compound	theory	K_0 [GPa]
fluorite-type platinum dialuminide	PBEsol	140